Simulation summary

1. NbAl3 [#139], 0.2 at.% excess Al, D022 structure: PBEsol + transition-state theory with r2SCAN vibrations (remark: the same calculation in r2SCAN missed its lab check on diffusion in compounds; leaves out a mechanism that could be faster; a lower path may exist) activation energy for net-transport (non-tracer) diffusion of whole formula units along the c axis at 300 °C 5.73 eV, log10 of the mass-transport (not tracer) diffusion coefficient of whole formula units in cm²/s at 100 °C along the c axis -76.7, log10 of the mass-transport (not tracer) diffusion coefficient of whole formula units in cm²/s at 300 °C along the c axis -49.7, log10 of the mass-transport (not tracer) diffusion coefficient of whole formula units in cm²/s at 400 °C along the c axis -42.2
2. a-InGaZnO4 model prepared by cooling at 3 K/ps, O atom (bonded to 1 In and 3 Zn at 1.90 to 2.32 Å), defect-free, quenched sample 3: HSE06 on r2SCAN geometries (remark: such values missed their lab check; a learned potential made the glass) electric quadrupole coupling constant C_Q of the O-17 nucleus -1.48 MHz
3. MnF + O⁺ + 2e⁻ channel in the electron ionization of gas-phase MnOF: B2GP-PLYP-D3(BJ)//ωB97X-D3(BJ) (remark: not checked against measurements) reaction threshold energy from thermochemistry at 0 K 17.43 eV
4. reaction Al(N(CH3)2)3* + ScCp2Cl* → Al(N(CH3)2)3Cl* + ScCp2* on Al/Sc-terminated Al3Sc(111): RPBE//rev-vdW-DF2 (remark: this method puts whole depositions too far uphill) reaction energy with each species adsorbed separately 0.75 eV
5. substitutional La_Hf defect at the (010) 180° domain wall of Pca2_1 Hf0.5Zr0.5O2, with the tetragonal pattern kept and the polar layers in register, cations ordered in planes that alternate along c, at -2% biaxial strain across the polar axis, charge -1, defect at (0, 0, 0) of the non-polar parent's cell, one defect per 53 Å² of wall, wall moving with oxygen staying in its cation tetrahedron: LDA on r2SCAN+rVV10 geometries (remark: not checked against measurements; the periodic cell distorts the wall's potential step; a lower state, in which the wall leaves or distant rows reverse, isn't counted; corrected for a drift in the clean cell's energy; uncorrected for its images' field, which can attract the wall) easier-direction activation barrier for a domain-wall step across the defect 0.287 eV, energy barrier for the domain wall to step through the defect in the harder direction 0.318 eV
6. pristine monoclinic HfO2(-111) slab after adding 3.1 HBr per nm² as adsorbate, removal of one surface atom as H2O(g), 1.31 nm² cell: HSE06//r2SCAN+rVV10 (remark: not checked against measurements; a rebuilt layer, which a real surface needn't reach; an upper bound) removal energy at the easiest site found, with any ligands taken from the surface 1.11 eV
7. the reaction Al(CH3CH(CH2)CH3)2(EtCp)* → Al(CH3CH(CH2)CH3)(EtCp)* + CH3CH(CH2)CH3* on Al-terminated RuAl(100): r2SCAN+rVV10//rev-vdW-DF2 (remark: this method puts whole depositions too far uphill) reaction energy with each species adsorbed separately 0.03 eV
8. 1T-PtS2 monolayer, free-standing, with one top-side S point vacancy and one K atom: HSE06+rVV10 on r2SCAN+rVV10 geometries (remark: the same calculation in r2SCAN+rVV10 missed its lab check) Eb at the lowest-energy site, relative to the free atom (positive = bound) 3.16 eV, energy at the penetration transition state, referenced to the free atom 2.00 eV, most favorable site energy, adatom on the perfect sheet as reference -1.06 eV, transition-state energy for passing through the sheet, relative to an adatom on the pristine sheet 4.10 eV
9. solid SnBr4, molecular crystal, space group P21/c, 4 formula units per primitive cell: r2SCAN-D4//rev-vdW-DF2 (remark: the same calculation in rev-vdW-DF2 missed its lab check on differences between like compounds) energy of sublimation in the static-lattice approximation 56.2 kJ mol⁻¹, ΔH_sub(298 K) 51.3 kJ mol⁻¹, dispersion component (D4) of the static energy of sublimation 36.2 kJ mol⁻¹
10. amorphous-phase SiO2, reaction Si-O + HBr → Si-Br + H-O of one molecule with one Si-O bond, mean over 3 typical bonds: PBE0-D3(BJ) on r2SCAN+rVV10 geometries (remark: barely checked against measurements; a learned potential made the glass; probably about 0.2 eV too low, to judge by coupled cluster on molecules; at some sites the attacked bond doesn't fully break) energy of the transition state with respect to the separated reactants (free molecule and glass) 1.64 eV, reaction barrier measured from the molecule's most stable state beside the bond 1.68 eV
11. N2H4* dissociation to NH2NH* + H* on Cl/Mo(110) with 8.9 Cl atoms/nm², 1.12 nm² cell: RPBE//rev-vdW-DF2 (remark: not checked against measurements; the layer rearranges into a higher form than its reference, and a lower one may exist) reaction energy with each species adsorbed separately -0.21 eV
12. a-In-Ga-O (cation ratio In:Ga = 3:1), O atom (neighbours In at 2.09 Å (which has 5 O), In at 2.11 Å (6 O), In at 2.20 Å (6 O); 2.98 Å from the defect) at an O vacancy holding one H (charge -1; as H on metal; the missing O was bonded to 3 In and 1 Ga; nearest metals In at 2.1 Å, Ga at 2.2 Å, In at 2.5 Å, In at 2.7 Å and In at 3.7 Å): HSE06 on r2SCAN geometries (remark: such values missed their lab check; a learned potential made the glass; it may ionize in a larger cell; metals trap two of the electrons, and in HSE06 such forms are almost never as stable as charge +1) electric quadrupole coupling constant C_Q of the O-17 nucleus 6.00 MHz, EFG asymmetry parameter η 0.35
13. Mo(CH3C(CH2)(CH3)N) adsorbed on Si-terminated hexagonal MoSi2(10-11): RPBE//rev-vdW-DF2 (remark: the same calculation in rev-vdW-DF2 missed its lab check) formation energy relative to Mo(s), CH4(g), NH3(g) and H2(g) 4.19 eV
14. amorphous indium gallium zinc oxide with an atomic ratio of In:Ga:Zn = 3:1:1, Zn atom (bonded to 4 O; 2.60 Å from the defect) at interstitial H (charge +1; as a hydroxyl; nearest metals In at 2.5 Å, Zn at 2.6 Å, In at 2.8 Å, In at 2.8 Å and Zn at 2.8 Å): r2SCAN (remark: such values missed their lab check; a learned potential made the glass; includes a lasting rearrangement of the glass) ⁶⁷Zn quadrupolar coupling constant C_Q 23.2 MHz, EFG asymmetry parameter η 0.57
15. bare ruthenium(0001), reaction WF6 → WF5* + F*, 1.01 nm² cell: r2SCAN+rVV10 (remark: not checked against measurements) ΔEr for forming the adsorbed products from the non-interacting reactants, with the surface annealed -1.63 eV
16. Ir(111)-(2×2) with 0.25 ML of O in fcc sites, O atom (in C6H15O3Si; bonded to C and Si; one of 2 alike) of reacted Si(OEt)4 (split into C6H15O3Si (on Ir and O) and C2H5O (on Ir)), coverage 0.98 per nm²: RPBE ΔSCF on r2SCAN+rVV10 geometries (remark: not checked against measurements; other products may be lower) core-level O 1s binding-energy shift (relative to O bonded to C and Si in gaseous Si(OEt)4, after adding the adsorbate-free surface's work function) -0.64 eV
17. gaseous Ni(dmamp), name: (1-dimethylamino-2-methyl-2-propoxo)nickel: ωB97M-V without VV10//ωB97X-D3(BJ) (remark: not checked against measurements) mean static electronic polarizability ⟨α⟩ 17.1 Å3
18. a-In-Zn-O (cation ratio In:Zn = 1:1), In atom (with a share of the trapped electrons; neighbours O at 2.10, 2.17, 2.24, 2.37 and 2.49 Å; nearest metal In at 3.07 Å; 1.82 Å from the defect) at an O vacancy holding one H (charge -1; as H on metal; the missing O was bonded to 2 In and 1 Zn; nearest metals In at 1.6 Å, In at 1.8 Å, Zn at 2.3 Å, In at 3.2 Å and In at 3.3 Å): r2SCAN (remark: such values missed their lab check, which had only other elements; a learned potential made the glass; the structure isn't a minimum in HSE06; it may ionize in a larger cell; metals trap two of the electrons, and in HSE06 such forms are almost never as stable as charge +1) C_Q(¹¹⁵In) -239 MHz, EFG asymmetry parameter η 0.77
19. a-In-Ga-O (cation ratio In:Ga = 1:2), Ga atom (neighbours O at 1.86, 1.86 and 1.88 Å; nearest metal Ga at 2.76 Å; 1.92 Å from the defect) with the most spin in its sphere at an O vacancy (charge +1; the missing O was bonded to 4 Ga; nearest metals Ga at 1.9 Å, Ga at 2.3 Å, Ga at 2.3 Å, Ga at 2.4 Å and Ga at 3.2 Å): r2SCAN (remark: not checked against measurements; a learned potential made the glass; this method's Ga and In couplings were 30 to 70% too small in two measured radicals; the isotropic part lacks core polarization; this form is never the stable one in HSE06) ⁶⁹Ga isotropic HFC constant 2030 MHz, ⁶⁹Ga hyperfine tensor principal component with the smallest absolute value 1951 MHz, intermediate-magnitude ⁶⁹Ga A-tensor principal component 1952 MHz, largest-magnitude principal value of the ⁶⁹Ga hyperfine tensor 2187 MHz
20. gas-phase dissociation MoCpCl(CO)3 → MoCl(CO)3 + Cp: B2GP-PLYP-D3(BJ)//ωB97X-D3(BJ) (remark: not checked against measurements) ΔE_diss(0 K) 3.66 eV
21. Si3Ge (P-4m2) with Sb on 2.08% of the Ge sites (2.5×10²⁰ cm⁻³), ordered alloy, periodic array of neutral dopants, at the undoped r2SCAN lattice, no spin-orbit coupling: TASK on r2SCAN geometries (remark: the same calculation in HSE06 missed its lab check) optical effective mass for E ∥ c (pure host, rigid bands, equal electron count) 0.321 m_0, in-plane (⊥ c) electron optical mass for the rigid-band host at equal carrier concentration 0.557 m_0
22. Si(100)-2×1 fully covered by H–Si–Si–NH2 dimers with the same orientation along the row, (dimethylamino)trimethylsilane adsorbed, 1.18 nm² cell, gas at 10 Pa: transition-state theory on r2SCAN+rVV10 (remark: not checked against measurements) log10 θ_mol,eq (fractional, non-reactive) at 250 °C -8.7
23. cassiterite (SnO2), Cd replacing Sn (Cd_Sn): DD-RSH-CAM distance between Cd and its nearest neighbor O in the 0 charge state 2.14 angstrom, off-centre displacement of the Cd atom at charge 0 0.00 angstrom, distance between Cd and its nearest neighbor O in the -1 charge state 2.16 angstrom, off-centre displacement of the Cd atom at charge -1 0.00 angstrom, distance between Cd and its nearest neighbor O in the -2 charge state 2.21 angstrom, off-centre displacement of the Cd atom at charge -2 0.00 angstrom
24. gas-phase fragmentation of the GeCl3(OCH2CF3)⁻ anion to GeCl3⁻ and neutral OCH2CF3: ωB97M-V//ωB97X-D3(BJ) (remark: not checked against measurements) D(0 K) 1.72 eV
25. the aqueous conversion of [ScF(H2O)5]²⁺ (octahedral, singlet) to [ScF(H2O)7]²⁺ (dodecahedral, singlet), balanced by liquid water: LC-ωPBE-D3(BJ)/SMD//B3LYP-D4 with no outer waters (remark: not checked against measurements) standard Gibbs free energy change at 25 °C 44.2 kJ mol⁻¹
26. Ce-doped wurtzite Zn0.67Mg0.33O with Ce on 2.08% of cation sites and charge-compensating vacancies on 2.08% of cation sites, stress-free, one quasi-random Zn30Mg16CeO48 cell, single domain: PBEsol (remark: not checked against measurements) elastic stiffness coefficient c11 (Voigt notation) 179 GPa, elastic stiffness coefficient c12 (Voigt notation) 103 GPa, elastic stiffness coefficient c13 (Voigt notation) 91 GPa, elastic stiffness coefficient c33 (Voigt notation) 180 GPa, elastic stiffness coefficient c44 (Voigt notation) 37 GPa
27. bare TiN(100), reaction MoO2Cl2 → MoO2Cl2* (between the inhibitors) at a full inhibitor layer of butylamine (bound by BuNH2 → C4H10N* + ½ H2; 5.6 per nm²), 1.78 nm² cell, gas at 10 Pa: transition-state theory on r2SCAN+rVV10 (remark: not checked against measurements; from a constrained structure, not a true saddle; the top may be a constrained point on the way into the layer; with estimated vibrations) log10 of net reaction events per site per second at 250 °C, disregarding competing reactions 2.3, log10 of net reaction events per site per second at 400 °C, disregarding competing reactions 1.7, log10 of net reaction events per site per second at 550 °C, disregarding competing reactions 1.4
28. NiAl (CsCl prototype), Σ3 (111)[1-10] symmetric tilt grain boundary, W on Al site, one solute atom per 0.57 nm²: RPBE (remark: not checked against measurements) solute-induced change in the work of separation per solute atom in the Rice-Wang model, solute staying where cleavage leaves it (negative = embrittling) 1.58 eV
29. V_O filled by one H in amorphous In-Zn-O, In:Zn = 1:3, charge 0, with H bonded to Zn at 1.62 Å, In at 1.98 Å, and 2.52 Å from the nearest O: r2SCAN (remark: a learned potential made the glass) QTAIM charge of H -0.45 e
30. gaseous TiCl2(NMe2)2, name: dichlorobis(dimethylamido)titanium: ωB97X-D3(BJ) N–Ti–N interatomic angle 106 deg
31. gaseous bis(hexafluoroacetylacetonato)palladium (Pd(hfac)2), Pd atom (bonded to 4 O), isolated molecule: PBEsol ΔSCF on r2SCAN+rVV10 geometries (remark: its lab check passed, but lacked some of these elements; functionals disagree widely; less sure for a transition metal in a compound) core-level Pd 3d5/2 binding-energy shift (relative to Pd bonded to 8 C in gaseous PdCp(allyl)) 1.54 eV
32. a shorted capacitor of tetragonal (P4mm) KNbO3 (001) between Rh(001) electrodes, 17 cation planes thick, ending in KO, fcc Rh strained to fit the film, abrupt single-domain model: HSE06 band edges on the r2SCAN+rVV10 line-up (remark: this method missed its lab check; a band edge is near the Fermi level in r2SCAN+rVV10, so carriers may spill into the film) n-type SBH (polarization away from the interface) 1.04 eV, electron barrier height for polarization directed toward the interface 0.39 eV, hole barrier height for polarization directed away from the interface 1.87 eV, Schottky barrier for holes ΦBp (P toward the contact) 2.52 eV